First-principles data

Q: What does HSE06 give for Mg_Bi in anti-ThCr2Si2-type BiLa₂O₂ (11.1% Mg) (remark: doubtful: the k-mesh, or the interpolation on it, may be too coarse)?
A: The density of states within about 0.4 eV of the Fermi energy is 0.129 states/eV per atom.

Q: What does WC give for the (010) surface of Sr3Mg2Au3Sn (space group Amm2) (13.5 Å film)?
A: The density of states within about 0.2 eV of the Fermi energy is 0.636 states/eV per atom.

Q: What does r2SCAN give for PdMoTiHf(1 1 0) (space group P4mm, No. 99) (4.6 Å film)?
A: The average nearest-neighbor distance is 2.572 Å, the slab thickness between the outermost nuclei is 2.322 Å and the shortest interatomic distance is 2.482 Å.

Task: estimate the PBEsol+DMFT result for Fe_Co in Co₃Ir₃MoW (space group P6̄m2, No. 187) (1 in 9).
Answer: max. long-lived d moment (PM state) 0.816 Bohr magnetons and max. instantaneous d moment 1.994 Bohr magnetons